1. P-doped Σ13 (320)[001] symmetric tilt grain boundary in fcc Cu, most stable solute configuration, Γ = 1/0.69 atoms/nm²: r2SCAN r_min(P–Cu) measured from the solute 2.23 Å, Bader charge of solute P -0.58 e, P solute Voronoi volume 10.4 Å^3